Task: estimate the PBE+rVV10L result for an atomically thin sheet of ordered Bi₂Te₀.₅S₂.₅.
Answer: ionization potential 6.34 eV

Task: estimate the HSE06+D3(BJ) result for 3C-SiC(110) surface (F4̄3m) (H-capped slab of thickness 12.3 Å).
Answer: ionization potential 5.72 eV

Q: What does HSE06@PBE give for trigonal AlIn₂P₂As(112̄0) surface (P3m1) (4.2 Å slab)?
A: The ionization potential is 5.91 eV.

Task: estimate the HSEsol result for monoclinic ordered Si₀.₅Ge₀.₅O₂(100) surface (P2₁) (4.4 Å slab).
Answer: ionization potential 9.74 eV

Q: What does MS2 give for an atomically thin sheet of monoclinic ordered GaTe₀.₂₅Se₀.₂₅S₀.₅ (Cm) (2-layer) (remark: doubtful)?
A: The ionization potential is 5.72 eV.

Q: What does DFT-PBE give for orthorhombic PdS₂(010) surface (5.6 Å slab)?
A: The ionization potential is 5.50 eV.

Task: estimate the PBE+U result for Se substituting for Cl in a sheet of CrOCl (x_Se = 12.5%) (remark: doubtful).
Answer: ionization potential 6.23 eV

Q: What does PBE+D3(BJ) give for an atomically thin sheet of tetragonal BiCaS₂F (P4/nmm) (2-layer)?
A: The ionization potential is 4.94 eV.

Task: estimate the r2SCAN+D3(BJ)-ATM result for an atomically thin sheet of monoclinic ordered Al₀.₅In₀.₂₅Ga₀.₂₅Te₀.₂₅Se₀.₇₅ (Cm) (4-layer) (remark: doubtful).
Answer: ionization potential 5.88 eV

Task: estimate the DFT (LDA) result for orthorhombic ordered Si₀.₅Sn₀.₅(100) surface (Pmm2) (H-capped slab of thickness 10.7 Å).
Answer: ionization potential 4.50 eV

Task: estimate the PBE0@PBE result for orthorhombic Zn₂MgSeTe₂(100) surface (Imm2) (8.5 Å slab).
Answer: ionization potential 6.37 eV

Task: estimate the TPSS result for the (010) surface of MgZn3S3Se (Cm) (3.9 Å film).
Answer: ionization potential 6.33 eV

Task: estimate the DFT-PBE result for monoclinic TaLaBa₂O₆(010) surface (C2/m) (9.2 Å slab).
Answer: ionization potential 5.02 eV

Task: estimate the DFT-PBEsol result for the (11-20) surface of RbO3Br (R3m) (12.3 Å film).
Answer: ionization potential 6.61 eV

Task: estimate the DFT-PBE result for a (110) film of LiSi2N3 (about 9 Å thick (on the ordered crystal's own axes), with Ag for the outermost Li).
Answer: ionization potential 4.66 eV

Q: What does PBEsol+D3(BJ) give for an atomically thin sheet of monoclinic BiSb₃Se₆ (Cm) (2-layer) (remark: doubtful)?
A: The ionization potential is 5.23 eV.

Q: What does HSE03 give for monoclinic ordered Sn₀.₅Ge₀.₅Te(010) surface (Cm) (4.3 Å slab)?
A: The ionization potential is 4.56 eV.

Q: What does PBEsol+D3 give for cubic BAs(110) surface (10.1 Å slab)?
A: The ionization potential is 5.05 eV.

Task: estimate the DFT (LDA) result for rhombohedral AgLiCl₂(112̄0) surface (R3m) (8.0 Å slab).
Answer: ionization potential 6.77 eV

Q: What does PBE+D3(BJ) give for a sheet of In2SeS (R3m) (2 layers) (remark: doubtful)?
A: The ionization potential is 6.05 eV.

Q: What does vdW-DF-cx give for an atomically thin sheet of GeSe?
A: The ionization potential is 4.69 eV.

Task: estimate the DFT-r2SCAN result for orthorhombic CaLiN(010) surface (Pnma) (5.4 Å slab).
Answer: ionization potential 3.32 eV

Task: estimate the DFT-PBEsol result for the (110) surface of YPaO4 (I41/amd) (7.5 Å film).
Answer: ionization potential 4.97 eV

Task: estimate the r2SCAN+rVV10 result for neutral Sb on the Bi site (next to 1 Se and 5 Te) in a sheet of Bi₃SbSeSTe₄ (20 atoms per supercell) (remark: doubtful).
Answer: ionization potential 5.34 eV

Q: What does PBE+D3(BJ) give for an atomically thin sheet of rhombohedral GaInSe₃ (R3m) (1 ML) (remark: doubtful)?
A: The ionization potential is 6.13 eV.

Task: estimate the DFT-r2SCAN result for orthorhombic ordered Ga₀.₂Al₀.₈Sb(100) surface (Imm2) (4.3 Å slab).
Answer: ionization potential 5.32 eV

Q: What does DFT-PBE give for orthorhombic Mg₆SiSnGe(100) surface (Imm2) (9.2 Å slab)?
A: The ionization potential is 3.78 eV.

Q: What does DFT-PBEsol give for an atomically thin sheet of monoclinic VTaO₅ (P2₁/m) (1 ML)?
A: The ionization potential is 8.64 eV.

Task: estimate the PBE+rVV10L result for tetragonal BiCuOTe(100) surface (P4/nmm) (8.0 Å slab).
Answer: ionization potential 3.78 eV

Q: What does DFT-PBEsol give for monoclinic Al₄SiO₈(001) surface (C2/m) (14.8 Å slab)?
A: The ionization potential is 6.58 eV.

Q: What does SCAN give for monoclinic Na₃HF₂(100) surface (C2/m) (10.0 Å slab)?
A: The ionization potential is 4.73 eV.

Q: What does PBEsol+D3 give for trigonal Ga₃P₂As(112̄0) surface (P3m1) (3.9 Å slab)?
A: The ionization potential is 5.49 eV.